[r2SCAN] Li2Rh3As in P4/nmm: E_form = -0.44 eV per atom
[DD-RSH-CAM with spin-orbit coupling] SrHgO2 in R-3m: theoretical energy by which the lowest direct gap exceeds the band gap with the DD-RSH-CAM functional = 0.18 eV
[the Boltzmann equation for a metal (r²SCAN, scaled by Ziman's formula, with PBEsol's spin-orbit correction)] Al3ZrHf4C7 in P3m1, spin-orbit: if heavy: ρ_ph(77 K) from Ziman's formula (r2SCAN, with any SOC correction) = 2.37 uOhm cm
[r2SCAN] SiO2 in I-42d: shear elastic modulus = 80 GPa, modulus of elasticity = 213 GPa [experimental value: SiO2 (amorphous, fused quartz): shear modulus = 31.2 GPa (298 K); SiO2 (amorphous, fused silica): Young's modulus = 72 GPa (298 K)]
[r2SCAN] Fe6Ta5GeSb4 in I-4: E_form = -0.08 eV per atom
[HSE06] NiLi2Si2 in I4_1/amd: E_form = -0.29 eV per atom
[r²SCAN+rVV10] Sn3In10Tl2Te19 in C2: theoretical VBM–CBM gap = 1.09 eV
[r2SCAN] Cr6HoGe4C in R-3m: crystal density = 7.43 g cm⁻³, decomposition energy (negative if stable) = 53 meV atom⁻¹, Fermi-level density of states = 0.44 per eV per atom
[AMSET without the carriers' screening of phonons (r²SCAN's bands fitted to HSE06's, with spin-orbit coupling)] Ag2InGaTe2Se2 in P1: AMSET hole drift mobility at T = 900 K = 13 cm²/Vs, (S²σ)_max for hole doping (AMSET, T = 900 K) = 12.2 μW/(cm K²), AMSET-predicted Seebeck coefficient α at n_h = 10¹⁹ cm⁻³ and T = 900 K = 440 μV K⁻¹, peak p-type ZT at 900 K with an assumed lattice thermal conductivity = 0.74, AMSET-calculated p-type mobility at 900 K along the axis with the second-highest mobility = 11 cm²/Vs, polar optical phonon scattering rate of holes in the pure crystal at 900 K = 151.4 per ps
[r²SCAN, for the best-conducting or the mean polarisation] Sc3HfN4 in Pm-3m, wavelength: 633, thickness: 10: lowest plasmon excitation energy (polarization-averaged or polarized along the best-conducting direction) = 1.87 eV
[HSE06] ScAcO3 in R-3c: theoretical smallest direct band-gap energy E_g,dir = 5.76 eV
[r²SCAN+rVV10] NbTeCl3OF4 in Cm: bulk elastic modulus = 27 GPa
[r2SCAN] PtNiS2 in I4_122: mean atomic volume = 17.3 Å3/atom
[r2SCAN] Re2CaO8 in P-3: bulk elastic modulus = 21 GPa
[PBEsol] Sr2Li2K5Te3 in P-3m1: E_form = -0.80 eV per atom
[r2SCAN] (101)-oriented ordered Cd0.5Zn0.5P2 surface in C222_1: γ_surf = 0.71 J/m^2